Calculated properties

1. gaseous InPhCl2, name: dichloro(phenyl)indium: G0W0@ωB97X-D3(BJ)//ωB97X-D3(BJ) ionisation energy of occupied level 1, counted from the highest, degenerate levels grouped 9.8 eV
2. glassy InGaZnO4, O atom (bonded to 1 Ga and 3 Zn; 3.96 Å from the defect) at an O vacancy holding one H (charge -1; as H on metal; the missing O was bonded to 1 Ga and 3 Zn; nearest metals Zn at 1.6 Å, Zn at 1.8 Å, Ga at 1.9 Å, Zn at 2.0 Å and In at 3.4 Å): LAK on r2SCAN geometries (remark: such values missed their lab check; a learned potential made the glass; metals trap two of the electrons, and in HSE06 such forms are almost never as stable as charge +1) ¹⁷O quadrupolar coupling constant C_Q -2.57 MHz
3. HCOOH(ads) on Pt(111): rev-vdW-DF2 (remark: this method missed its lab check on binding energies) G_ads (harmonic), 10 Pa, 200 °C 0.58 eV, G_ads (harmonic), 10 Pa, 300 °C 0.82 eV, G_ads (harmonic), 10 Pa, 400 °C 1.06 eV
4. alpha-Al2O3 (R-3c), Fe on Al's site, charge +1, 2 unpaired electrons, no free-carrier scattering, 1e20 defects/cm³, averaged over directions: r2SCAN + T-matrix and Boltzmann transport (remark: this method missed its lab check on dopants that give free carriers; leaves out scattering by the defect's spin or reorientation; the change in the bonds probably reaches beyond the atoms calculated) κ_lat at 300 K with the defects modeled as pure mass disorder 36.4 W/(m·K)
5. MgO (Fm-3m), Pd dopant on a Mg site (PdMg), charge 0, spin 1, about Oh symmetry, nucleus: Pd with 6 O at 2.20 Å, part of the defect and with the most spin: r2SCAN on HSE06 geometries ∫(ρ↑ − ρ↓) dV over the atom's Voronoi cell 1.315 electrons
6. amorphous InGaZnO_x (In/Ga/Zn molar ratio 1/2/1), In atom (bonded to 5 O; 3.75 Å from the defect) at an O vacancy (charge 0; the missing O was bonded to 2 In and 1 Ga; nearest metals Zn at 1.5 Å, Ga at 1.8 Å, In at 2.2 Å, In at 2.4 Å and In at 3.7 Å): HSE06 on r2SCAN geometries (remark: such values missed their lab check, which had only other elements; a learned potential made the glass) QCC C_Q for In-115 -189 MHz
7. RuCl2(CO)3* → RuCl2(CO)2* + CO* on Ru(0001) precovered with 13.8 Al atoms/nm², 1.02 nm² cell: optB88-vdW//rev-vdW-DF2 (remark: the same calculation in rev-vdW-DF2 missed its lab check on clean surfaces' barriers; an adsorbed state may be short-lived; it may split as it lands; the surface itself rearranges; only an estimate, as no saddle converged) Ea from the adsorbed reactant 1.26 eV
8. C_O with added H near the a-HfO2/a-InGaZn4O7 interface, 6.2 Å into the amorphous InGaZn4O7 from interface 1: HISS (remark: one site in one model; includes a wider rearrangement of the stack; an unsure charge correction; not checked against measurements) passivation energy with respect to molecular H2 for EF at midgap of amorphous InGaZn4O7 (exothermic < 0) -1.77 eV
9. α-cristobalite SiO2(101) with 4.9 single silanols per nm², S atom (in ClHSSb; bonded to H and Sb; accepting an H bond from O) of the adsorbed product of the step O-SbCl2* + H2S → O-SbCl(SH)* + HCl (earlier: SbCl3 binds at O-H and loses Cl as HCl), coverage 0.61 per nm²: r2SCAN on r2SCAN+rVV10 geometries (remark: the product may have lower forms) Bader charge on S in the ground state -0.41 e
10. the aqueous cleavage of the Si-O bond of Si(CF3)(OH)2-OSiH3 (a cluster model of a low-k film or a silane's monolayer) by water (helped by H3PO4), 3 further explicit waters, etchant at 1 mol/L, an alternative to the lowest path found, associative path: r2SCAN-D4/SMD//B3LYP-D4 (remark: this method missed its lab check) Gibbs free energy of activation ΔG‡ at 25 °C for the greatest climb from the reactants or any previously reached minimum 43.9 kJ/mol
11. glassy Ga2O3, Ga atom (neighbours O at 1.83, 1.84 and 1.94 Å; H at 1.54 Å; nearest metal Ga at 2.91 Å; 1.54 Å from the defect) at interstitial H (charge -1; as H on metal; nearest metals Ga at 1.5 Å, Ga at 2.6 Å, Ga at 3.4 Å, Ga at 3.4 Å and Ga at 3.5 Å): HSE06 on r2SCAN geometries (remark: such values missed their lab check; a learned potential made the glass; usually not the lowest form at this charge) ⁷¹Ga NMR quadrupolar coupling parameter C_Q -26.0 MHz, electric field gradient asymmetry parameter 0.77
12. initially bare rutile GeO2(110) surface at HCl coverage of 1.9 nm⁻², removal of one surface atom as H2O(g), 1.07 nm² cell: RPBE//r2SCAN+rVV10 (remark: not checked against measurements; an upper bound; sensitive to the slab's thickness) ΔE_removal at the most favorable site found, with any ligands drawn from the surface 2.83 eV